First-principles data

Calculations on β-aluminum titanate with DFT-PBEsol yield an E_form of -3.09 eV per atom. When Al2TiO5 (Cmcm) is measured, the formation enthalpy is -2607.1 kJ/mol (rhomb, 298 K).
Calculations on MoZn2Al [P4/mmm] with DFT-HSE06 yield an E_form of -0.08 eV per atom.